formula; symmetry; functional; bulk modulus [GPa]
Bi2Mo; I4/mcm, #140; r²SCAN; 100
MgPbF6; R-3, #148; PBE; 18
SnTi3; Fm-3m, #225; r²SCAN; 117
Ce3Si; Pm-3m, #221; r²SCAN; 49
WC-type CrC; P-6m2; r²SCAN; 362
Ir5Y; P6/mmm, #191; r²SCAN; 255
SnSc4S3; P-6m2, #187; PBE; 89
Cu2SrAs2; I4/mmm, #139; r²SCAN; 76
Rh4Pt4Sb; Cmmm; r²SCAN; 224
Ir2CuBe3; P-3m1; r²SCAN; 229
InAu2EuO4; P2/m, #10; r²SCAN; 122
Be2SrN2; I4/mcm, #140; PBE; 105
Ga2Eu; P6/mmm, #191; r²SCAN; 52
In3Au7Pd2; P4/mmm, #123; r²SCAN; 134
lithium dimolybdate; C2, #5; r²SCAN; 11
CuMnSrAs2; I-4m2, #119; r²SCAN; 60